First-principles data

| Formula | Space group | System | Functional | E$_{surf}$ [J/m^2] |
|---|---|---|---|---|
| CuHg$_{2}$AlTe$_{4}$ | Pmn2$_{1}$ | (100) surface | DFT (r2SCAN) | 0.2 |
| HfSnO4 | P2/c | (010) surface | DFT (r2SCAN) | 1.5 |